DFT results

gaseous WCl5(OSiMe3), name: pentachloro(trimethylsiloxo)tungsten | ωB97M-V//ωB97X-D3(BJ) | anion relaxation energy (E_relaxed − E_neutral geometry) -0.27 eV